Computed values

When B11 TiAu (-1.5% isotropic strain within the (110) plane) is calculated with r2SCAN, the density of states within about 0.2 eV of the Fermi level is 0.489 states/eV per atom, the mean Fermi velocity is 4.236 10⁵ m/s, the energy relative to the unstrained cell is 8.359 meV/atom and the mean in-plane stress, positive in tension is -5.211 GPa.
When Mo$_3$S$_4$Se$_2$ in Cm is calculated with GFN1-xTB (tight binding) (remark: doubtful: it relaxed to a cell whose proportions differ from the given one's by over 8%), the hole mass (harmonic mean over directions) is 1.133 m_e, the shear modulus (Hill average) is 27.41 GPa, the Young's modulus (Hill average) is 69.68 GPa and the Poisson's ratio (Hill average) is 0.271.
When LaAgAuGa2 in P4/nmm (on the lattice of LaRhAuGa2) is calculated with r²SCAN+rVV10, the density of states within about 0.2 eV of the Fermi level is 0.542 states/eV per atom.
When Sc$_2$GeO$_5$ in C2/c (+2% [010] uniaxial strain, lateral dimensions fixed) is calculated with r²SCAN+rVV10, the mean electron mass is 0.77 m_e.